With PET-MAD-S 1.6 (machine-learned potential), we obtain for AlBP2 (space group P-4m2) (uniaxial strain ∥ [110]: -0.5%) a cell volume per atom of 15.7 Å3/atom.
With LDA, we obtain for intermetallic Pt2SnPb (space group P-6m2) an electronic density of states near the Fermi level (within about 0.4 eV) of 0.411 states/eV per atom and a mixing enthalpy with respect to P63/mmc PtSn and P63/mmc PtPb of 12.47 meV per atom.
Calculations on HInRbSb (space group P3m1) with AM05 yield a calculated bandgap energy of 0.63 eV.
With PBEsol, we obtain for ordered Ga0.5In0.5S0.5Se0.5 (space group R3m) a bulk modulus B of 52 GPa.
With G0W0+BSE, we obtain for Cs2MgH4 (space group I4/mmm) a lowest direct exciton binding energy of 0.578 eV and a 589 nm refractive index with excitonic contributions included of 1.901.
With r2SCAN+D3(BJ)-ATM+SOC, we obtain for intermetallic PdAu3Zn4 (space group P4/mmm) a cell volume per atom of 15.0 Å3/atom.
Calculations on K4O6SSe (space group P3m1) (-2% (0001) biaxial strain) with LDA yield a ΔE vs. the undeformed cell of 3.276 meV per atom and a mean biaxial stress (tension positive) of -1.542 GPa.
Calculations on Cd3Al2Se6 (cadmium aluminum selenide) (space group R3) with SevenNet-0 (machine-learned potential) yield a cell volume per atom of 28.6 Å3/atom.
Calculations on BaAg2TiF8 (space group P2/m) (+1.5% biaxial strain in the (100) plane) with r2SCAN yield a (100) out-of-plane strain of -1.147 %.
Calculations on Ga3Al2As5 (space group I-4m2) with HSE06 yield a calculated bandgap energy of 1.83 eV. Experimentally, Al0.40Ga0.60As (alloy, F-43m) has a band gap of 1.92 eV (film, 296 K, band-edge photoluminescence peak energy, composition by AES).
Calculations on KIn2Cu3P2 (space group R-3m) with r2SCAN+rVV10 yield a cell volume per atom of 19.6 Å3/atom.
With r2SCAN+rVV10, we obtain for BaMgO2 (barium magnesium oxide) (space group P4/nmm) a calculated smallest valence-to-conduction band gap at the same k-point of 3.297 eV.
Calculations on Co3In2B2 (cobalt indium boride) (space group Cmmm) with LDA yield a calculated bandgap energy of 0.00 eV.
With RPA@r2SCAN, we obtain for In2CF2 (space group P-3m1) an E_f of -0.91 eV atom⁻¹.
Calculations on BrCl2Cs3 (space group P-3m1) with HSE06 yield an E_f of -2.04 eV atom⁻¹.
Calculations on WVN (tungsten vanadium nitride) (space group P3m1) with MACE-MPA-0 (machine-learned potential) yield an E_f of -0.48 eV atom⁻¹.
With HISS, we obtain for In2GaN3 (indium gallium nitride) (space group P3m1) a calculated bandgap energy of 1.79 eV.
Calculations on Cu (space group Fm-3m) (+2% uniaxial strain along [001], other dimensions held) with AM05 yield a ρλ perpendicular to the c-axis of 6.619 10⁻¹⁶ Ω m², a (ρλ)_c of 6.581 10⁻¹⁶ Ω m², a ΔE vs. the undeformed cell of 2.238 meV per atom and a uniaxial tensile stress (negative in compression) of 3.732 GPa.
With PBEsol, we obtain for SrGeCl6 (space group Fm-3m) (remark: doubtful) a harmonic average of the effective mass of holes over crystal directions of 2.118 m_0.
With HISS, we obtain for Cr2Ta2C3 (chromium tantalum carbide) (space group C2/m) a lowest zone-center optical phonon frequency (negative if imaginary) of 147.6 cm-1.
Calculations on InGaAl4N6 (indium gallium aluminum nitride) (space group Cm) with PBEsol yield a cell volume per atom of 11.4 Å3/atom.
Calculations on Ti2RhPtAl2 (space group P-6m2) with MS-PBEl yield an electronic density of states near the Fermi level (within about 0.2 eV) of 0.604 states/eV per atom.
Calculations on ordered PtS0.5Se1.25Te0.25 (space group P3m1) (+0.5% (0001) biaxial strain) with r2SCAN+D3(BJ) yield an electronic density of states near the Fermi level (within about 0.4 eV) of 0.252 states/eV per atom, a ΔE vs. the undeformed cell of 0.543 meV per atom and a mean biaxial stress (tension positive) of 0.860 GPa.
Calculations on Cd6SSe5 (space group P31m) with Stillinger-Weber (force field) yield a mixing enthalpy with respect to P63mc CdS and P63mc CdSe of 1.847 meV per atom.
With MACE-MPA-0 (machine-learned potential), we obtain for AgAsIn2S2 (space group I-4m2) an elastic stiffness coefficient c44 of 25.99 GPa, a VRH Poisson's ratio of 0.357, a longitudinal wave speed cL in a polycrystal of 3.853 km/s, a S-wave velocity of the polycrystalline material of 1.817 km/s and a Debye temperature derived from elastic moduli of 203.0 K.
Calculations on Pb6SeTe5 (space group C2/m) with PET-OMAD-S (machine-learned potential) yield a lowest zone-center optical phonon frequency (negative if imaginary) of 24.12 cm-1, an average κL at 300 K of 1.308 W/(m·K) and an orientation-averaged phonon thermal conductivity at 300 K for isotopically pure material of 1.310 W/(m·K).
With PBEsol, we obtain for intermetallic Cd3Zr (space group P4/mmm) a ρλ perpendicular to the c-axis of 10.60 10⁻¹⁶ Ω m².
With PBEsol, we obtain for intermetallic Mg3RhAg2 (space group P4/mmm) a bulk modulus B of 85 GPa.
With HSE06, we obtain for SSeTlY (space group P-6m2) a calculated smallest valence-to-conduction band gap at the same k-point of 3.074 eV.
With MS2, we obtain for Sr2AuN (space group R-3m) (on the lattice of Ca2AuN) a calculated bandgap energy of 0.16 eV.
With PET-MAD-S 1.6 (machine-learned potential), we obtain for copper indium telluride (space group Pmn2_1) an E_f of -0.32 eV atom⁻¹. In experiments on CuInTe2 (I-42d), the formation enthalpy is -107.1 kJ/mol.
With OFR2, we obtain for LaScNi2Sn2 (space group P-3m1) a cell volume per atom of 20.5 Å3/atom.